Calculated properties

[GGA-PBEsol] Ta6O (C2/m, no. 12), under biaxial strain of -1% in the (001) plane: cell volume per atom = 16 Å^3/atom